Task: estimate the LAK on r2SCAN geometries result for an O atom (bonded to 1 In and 3 Zn; 2.98 Å from the defect) at an O vacancy holding two H (charge +2; as one H on metal and a hydroxyl; the missing O was bonded to 2 In and 2 Zn; nearest metals Zn at 1.9 Å, Zn at 1.9 Å, In at 2.6 Å, In at 2.9 Å and Zn at 3.3 Å) in amorphous indium zinc oxide with an atomic In:Zn ratio of 1:5 (remark: such values missed their lab check; a learned potential made the glass).
Answer: C_Q (e²qQ/h) of ¹⁷O -3.50 MHz

Q: What does LAK on r2SCAN geometries give for an O atom (bonded to 1 In, 1 Ga and 2 Zn; 3.16 Å from the defect) at an O vacancy holding one H (charge +1; as H on metal; the missing O was bonded to 2 In and 2 Zn; nearest metals Zn at 1.7 Å, In at 2.2 Å, In at 2.5 Å, Zn at 2.7 Å and Ga at 3.2 Å) in amorphous In-Ga-Zn-O (In:Ga:Zn = 1:1:2) (remark: such values missed their lab check; a learned potential made the glass)?
A: The C_Q (e²qQ/h) of ¹⁷O is 3.71 MHz.

Q: What does LAK on r2SCAN geometries give for an O atom (bonded to 2 In and 1 Ga; 2.93 Å from the defect) at an O vacancy (charge +2; the missing O was bonded to 2 In and 2 Ga; nearest metals Ga at 2.0 Å, Ga at 2.1 Å, In at 2.6 Å, In at 2.7 Å and In at 3.6 Å) in amorphous In-Ga oxide (In:Ga = 3:1) (remark: such values missed their lab check; a learned potential made the glass)?
A: The C_Q (e²qQ/h) of ¹⁷O is 5.50 MHz.

Q: What does HSE06 on r2SCAN geometries give for an O atom (bonded to 3 In and 1 Ga at 1.99 to 2.28 Å) in amorphous In-Ga-Zn oxide (In:Ga:Zn = 3:2:1) (defect-free, quenched sample 8) (remark: such values missed their lab check; a learned potential made the glass; the sign means little, as η is near 1)?
A: The C_Q (e²qQ/h) of ¹⁷O is -3.23 MHz.

Task: estimate the HSE06 on r2SCAN geometries result for an O atom (bonded to 1 In, 1 Ga and 1 Zn; 3.29 Å from the defect) at an O vacancy (charge +2; the missing O was bonded to 1 Ga and 3 Zn; nearest metals Ga at 1.8 Å, Zn at 2.0 Å, Zn at 2.3 Å, Zn at 2.5 Å and Ga at 2.9 Å) in amorphous In-Ga-Zn oxide (In:Ga:Zn = 1:1:4) (remark: such values missed their lab check; a learned potential made the glass).
Answer: C_Q (e²qQ/h) of ¹⁷O 4.61 MHz

Q: What does LAK on r2SCAN geometries give for an O atom (bonded to 2 In and 1 Ga; 2.77 Å from the defect) at an O vacancy holding one H (charge +1; as H on metal; the missing O was bonded to 1 In and 2 Ga; nearest metals Ga at 1.6 Å, In at 2.1 Å, Ga at 2.1 Å, In at 3.5 Å and Ga at 3.7 Å) in amorphous indium gallium oxide with an atomic In:Ga ratio of 1:1 (remark: such values missed their lab check; a learned potential made the glass)?
A: The C_Q (e²qQ/h) of ¹⁷O is 5.17 MHz.

Q: What does LAK on r2SCAN geometries give for an O atom (bonded to 2 In and 1 Ga; 2.47 Å from the defect) at an O vacancy holding one H (charge +1; as H on metal; the missing O was bonded to 1 In and 2 Ga; nearest metals Ga at 1.8 Å, Ga at 1.9 Å, In at 2.1 Å, Ga at 3.0 Å and Ga at 3.3 Å) in amorphous indium gallium oxide with an atomic In:Ga ratio of 1:2 (remark: such values missed their lab check; a learned potential made the glass)?
A: The C_Q (e²qQ/h) of ¹⁷O is 5.74 MHz.

Task: estimate the r2SCAN meta-GGA result for an O atom (bonded to 3 Ga; 2.37 Å from the defect) at interstitial H (charge -1; as H on metal; nearest metals Ga at 1.5 Å, Ga at 2.7 Å, Ga at 2.8 Å, Ga at 2.9 Å and Ga at 3.1 Å) in amorphous indium gallium oxide with an atomic In:Ga ratio of 1:5 (remark: such values missed their lab check; a learned potential made the glass; usually not the lowest form at this charge).
Answer: C_Q (e²qQ/h) of ¹⁷O 5.39 MHz and quadrupolar asymmetry 0.67

Q: What does LAK on r2SCAN geometries give for an O atom (bonded to 2 Ga and 1 Zn; 3.18 Å from the defect) at interstitial H (charge +1; as a hydroxyl; nearest metals Ga at 2.4 Å, Zn at 2.5 Å, Ga at 2.6 Å, Zn at 3.1 Å and Zn at 3.1 Å) in amorphous Ga-Zn oxide (Ga:Zn = 1:1) (remark: such values missed their lab check; a learned potential made the glass; includes a lasting rearrangement of the glass)?
A: The C_Q (e²qQ/h) of ¹⁷O is 5.13 MHz.

Q: What does HSE06 on r2SCAN geometries give for an O atom (neighbours Ga at 1.87 Å (which has 4 O), Ga at 1.88 Å (4 O), Ga at 1.92 Å (4 O); 2.9 Å from the defect) at an O vacancy (charge 0; the missing O was bonded to 1 In and 2 Ga; nearest metals Ga at 1.6 Å, In at 1.7 Å, Ga at 2.8 Å, Ga at 3.2 Å and Ga at 3.6 Å) in amorphous In-Ga-Zn oxide (In:Ga:Zn = 2:3:1) (remark: such values missed their lab check; a learned potential made the glass; includes a lasting rearrangement of the glass)?
A: The C_Q (e²qQ/h) of ¹⁷O is 4.11 MHz and the quadrupolar asymmetry is 0.05.

Task: estimate the r2SCAN meta-GGA result for an O atom (bonded to 2 In, 1 Ga and 1 Zn; 2.23 Å from the defect) at interstitial H (charge -1; as a hydroxyl; nearest metals Zn at 2.2 Å, Ga at 2.2 Å, In at 2.7 Å, Zn at 2.8 Å and Ga at 3.1 Å) in amorphous In-Ga-Zn-O (In:Ga:Zn = 1:2:1) (remark: such values missed their lab check; a learned potential made the glass; metals trap two of the electrons, and in HSE06 such forms are almost never as stable as charge +1; the sign means little, as η is near 1).
Answer: C_Q (e²qQ/h) of ¹⁷O 2.52 MHz and quadrupolar asymmetry 0.96

Q: What does LAK on r2SCAN geometries give for an O atom (bonded to 2 In and 2 Ga; 2.96 Å from the defect) at an O vacancy holding one H (charge -1; as H on metal; the missing O was bonded to 1 In, 1 Ga and 1 Zn; nearest metals Zn at 1.7 Å, In at 2.0 Å, Ga at 2.6 Å, Ga at 3.4 Å and Ga at 3.6 Å) in amorphous phase of InGaZnO4 (3 K/ps quench) (remark: such values missed their lab check; a learned potential made the glass; metals trap two of the electrons, and in HSE06 such forms are almost never as stable as charge +1)?
A: The C_Q (e²qQ/h) of ¹⁷O is -2.45 MHz.

Q: What does r2SCAN meta-GGA give for an O atom (bonded to 2 In, 1 Ga and 1 Zn; 3.40 Å from the defect) at an O vacancy holding two H (charge +2; as one H on metal and a hydroxyl; the missing O was bonded to 4 In; nearest metals In at 2.1 Å, In at 2.3 Å, In at 2.3 Å, In at 2.6 Å and Ga at 3.5 Å) in amorphous In-Ga-Zn-O (In:Ga:Zn = 3:1:2) (remark: such values missed their lab check; a learned potential made the glass)?
A: The C_Q (e²qQ/h) of ¹⁷O is 1.23 MHz and the quadrupolar asymmetry is 0.34.

Task: estimate the HSE06 on r2SCAN geometries result for an O atom (bonded to 1 In, 1 Ga and 2 Zn; to 1 Ga and 2 Zn without the defect; 2.78 Å from the defect) at an O vacancy (charge +2; the missing O was bonded to 2 In, 1 Ga and 1 Zn; nearest metals Ga at 2.1 Å, Zn at 2.4 Å, In at 2.4 Å, In at 2.7 Å and Ga at 3.0 Å) in amorphous In-Ga-Zn-O (In:Ga:Zn = 2:1:2) (remark: such values missed their lab check; a learned potential made the glass; includes a lasting rearrangement of the glass).
Answer: C_Q (e²qQ/h) of ¹⁷O 3.09 MHz

Q: What does r2SCAN meta-GGA give for an O atom (bonded to 3 In and 1 Zn; 3.03 Å from the defect) at an O vacancy (charge +2; the missing O was bonded to 4 In; nearest metals In at 2.3 Å, In at 2.4 Å, In at 2.5 Å, In at 2.8 Å and Zn at 3.4 Å) in amorphous In-Zn oxide (In:Zn = 2:1) (remark: such values missed their lab check; a learned potential made the glass)?
A: The C_Q (e²qQ/h) of ¹⁷O is -1.89 MHz and the quadrupolar asymmetry is 0.77.

Q: What does LAK on r2SCAN geometries give for an O atom (bonded to 1 In and 2 Ga; 2.93 Å from the defect) at an O vacancy with one H 4.4 Å away (charge +1; as H on metal; the missing O was bonded to 1 In and 2 Ga; the metals nearest to the vacant site are Ga at 2.1 Å, Ga at 2.5 Å, In at 2.7 Å, In at 3.1 Å and Ga at 3.2 Å) in amorphous indium gallium oxide with an atomic In:Ga ratio of 2:1 (remark: such values missed their lab check; a learned potential made the glass)?
A: The C_Q (e²qQ/h) of ¹⁷O is 6.51 MHz.